Calculated properties

At the HSE06 level, NaBrF₂ (R-3m) (under an applied pressure of 15 GPa) (remark: doubtful) shows a harmonic average of the effective mass of holes over crystal directions of 0.777 m_0. At the TASK level, Sr₃NbN₃ (Cmcm) (remark: doubtful) shows a harmonic average of the effective mass of holes over crystal directions of 1.531 m_0. At the HSE06 level, cubic cesium manganese chloride shows a harmonic average of the effective mass of holes over crystal directions of 1.098 m_0 and a maximum local spin moment of 4.565 Bohr magnetons. At the r²SCAN+rVV10 level, C₁₀H₄N₄S₄ (P2₁/c) (under an applied pressure of 6 GPa) shows a harmonic average of the effective mass of holes over crystal directions of 0.722 m_0. At the mBEEF level, C₈H₁₂S₄ (P-1) (remark: doubtful) shows a harmonic average of the effective mass of holes over crystal directions of 2.586 m_0. At the GGA-PBEsol level, CsKReBr₆ (F-43m) (remark: not the ground state) shows a harmonic average of the effective mass of holes over crystal directions of 1.782 m_0, a modulus of rigidity (Hill average) of 6.66 GPa, a VRH Young's modulus of 16.96 GPa, a c11 of 19.22 GPa, a c12 of 9.17 GPa and a c44 of 8.04 GPa. According to GGA-PBEsol, KLaTi₂O₆ (C2/m) has a harmonic average of the effective mass of holes over crystal directions of 1.417 m_0. According to GGA-PBEsol, C4H7BrINTe2 (Cc) (at 9 GPa) has a harmonic average of the effective mass of holes over crystal directions of 1.391 m_0. According to rev-vdW-DF2, In2GaSe2S (P3m1) has a harmonic average of the effective mass of holes over crystal directions of 0.124 m_0. According to GGA-PBEsol, Ge₂SeTe (Cm) has a harmonic average of the effective mass of holes over crystal directions of 0.073 m_0, a modulus of rigidity (Hill average) of 32.67 GPa, a VRH Young's modulus of 79.26 GPa, a Hill-averaged Poisson ratio of 0.213 and a polycrystalline longitudinal sound velocity of 3.838 km s⁻¹. At the GGA-PBEsol level, Pb₄Mg₂Se₅Te (P-3m1) (remark: doubtful: the gap is so narrow that the bands may be inverted) shows a harmonic average of the effective mass of holes over crystal directions of 0.122 m_0. At the HSE06 level, baddeleyite (zirconia) (remark: doubtful) shows a harmonic average of the effective mass of holes over crystal directions of 2.461 m_0. At the r²SCAN level, LiLa₂FeO₆ (R-3) (-3% (11-20) biaxial strain) (remark: not the ground state; doubtful) shows a harmonic average of the effective mass of holes over crystal directions of 1.165 m_0. According to BEEF-vdW, KNaPH (P3m1) has a harmonic average of the effective mass of holes over crystal directions of 1.083 m_0. According to r²SCAN+rVV10, HgSe (Pnma) has a harmonic average of the effective mass of holes over crystal directions of 0.618 m_0. Experimentally, HgSe (zinc blende, F-43m) has a hole mass of 0.78 m_e. At the r²SCAN+rVV10 level, InB2N3 (P63/m) (at 3 GPa) shows a harmonic average of the effective mass of holes over crystal directions of 1.564 m_0. At the TASK level, MoCl₆ (P-31m) (under an applied pressure of 2 GPa) (remark: doubtful) shows a harmonic average of the effective mass of holes over crystal directions of 1.748 m_0. According to GGA-PBEsol, Sc₂NbVO₈ (I-4m2) has a harmonic average of the effective mass of holes over crystal directions of 3.168 m_0. According to r²SCAN+D3(BJ), AsNS₂Cl₆ (Immm) (lattice fixed to that of SbNS₂Cl₆) has a harmonic average of the effective mass of holes over crystal directions of 1.514 m_0. According to r²SCAN, beta-silver gallium oxide (+1% equibiaxial strain in (100), other strain components zero) (remark: doubtful) has a harmonic average of the effective mass of holes over crystal directions of 4.883 m_0. According to rVV10, C₆H₈Br₄Hg₂N₂ (P-1) (remark: doubtful) has a harmonic average of the effective mass of holes over crystal directions of 1.315 m_0. At the MS-B86bl level, CaNb₂O₆ (calcium metaniobate) (C2/m) (remark: doubtful) shows a harmonic average of the effective mass of holes over crystal directions of 1.596 m_0. At the GGA-PBEsol level, MgAgAlSe₃ (Cm) shows a harmonic average of the effective mass of holes over crystal directions of 0.857 m_0. According to revTPSS, KBa2O6Br (R-3) (remark: doubtful) has a harmonic average of the effective mass of holes over crystal directions of 4.223 m_0.